vacuum-separated HfO2 (100) slab containing 6 cation planes and constructed from the nonpolar orthorhombic structure (space group Pbcn), indexed using lattice constants 4.9 × 5.7 × 5.2 Å, uncoated, variable-cell relaxation in plane, as-cut area basis; one-shot HSE06 on r2SCAN+rVV10 orbitals and geometries (remark: not checked against measurements; the k-mesh can miss a band edge); ionisation energy (mean of both faces): 8.62 eV; electron affinity (mean of both faces): 2.74 eV; calculated band gap (counting any surface states): 5.88 eV